| crystal | symmetry | system | theory | remark | result | lab value |
|---|---|---|---|---|---|---|
| ordered Ge1.5Si1.5N4 | R-3m | +2.4% [0001] uniaxial strain, lateral dimensions fixed | HSE06@PBE | - | calculated direct band gap 3.696 eV | - |
| LiNbO3-type TiFeO3 | - | (0001) plane strained biaxially by +2.25% | rSCAN | - | magnetic moment per atom 0.80 Bohr magnetons per atom | - |
| ZnSnO3 | R32 | - | DFT-LDA | - | compression modulus 187 GPa | - |
| ordered In1.5Ga0.5Se3 | R3 | - | vdW-DF-cx | doubtful | average DOS within approximately ±0.2 eV of the Fermi level 0.033 states/eV per atom | - |
| cubic CsPbF3 | Pm-3m | -1% uniaxial strain along [001] | CHGNet 0.3.0+D3(BJ) (machine-learned potential) | without LO-TO splitting | maximum zone-center phonon frequency (no LO-TO splitting) 205 1/cm | - |
| TaAs | P63/mmc | - | DFT (PBE) | doubtful | average Fermi velocity 3.907 10⁵ m/s | - |
| ordered GeS0.5Se1.5 | - | 2D form, same cell size and shape as Hf2SSe3 | DFT (PBEsol) | - | conduction band minimum below the vacuum level 5.91 eV | - |
| ordered AlP0.2As0.8 | R3m | - | GFN1-xTB (tight binding) | without LO-TO splitting | maximum zone-center phonon frequency (no LO-TO splitting) 418 1/cm | - |
| rhombohedral V2O3 | - | +1.5% [0001] uniaxial strain | DFT (PBE) | - | a-axis length 4.938 Å; unit cell dimension c 14.55 Å; density ρ 4.862 g/cm3; mean nearest-neighbour (NN) spacing 1.979 Å; shortest O–neighbor distance in the first coordination shell 1.979 Å; distance from oxygen to the furthest atom in its first coordination sphere 2.093 Å | unstrained V2O3 (R-3c): density 4.87 g/cm³ (293 K); unstrained V2O3 (corundum, R-3c): a = 4.952, c = 14.005 Å (298 K) |
| Mg2CdZnO4 | P4/mmm | - | MACE-MPA-0 (machine-learned potential) | - | atomic volume 11.0 Å³/atom | - |
| GeSi2O6 | C2 | - | HSE06@PBE | - | calculated electronic band gap 6.49 eV | - |
| Hg2Zn2Sb2BrCl | P3m1 | - | DFT (PBEsol) | - | formation enthalpy -0.21 eV/atom | - |
| forsterite (Mg2SiO4) | Pnma | +1.5% uniaxial strain along [100] | DFT (PBE) | - | hole effective mass m_h* harmonically averaged over directions 2.278 m_0; strain energy per atom 1.030 meV atom⁻¹; uniaxial stress σ (positive in tension) 2.311 GPa | - |
| half-Heusler ZrCoSb | F-43m | - | HSEsol | - | calculated direct band gap 2.514 eV | - |
| HfMoS3 | P21/m | - | MACE-MPA-0 (machine-learned potential) | - | compression modulus 88 GPa | - |
| PbBi | C2/m | -1.6% biaxial strain in the (001) plane | DFT (PBE) | doubtful | strain energy per atom 0.038 meV atom⁻¹ | - |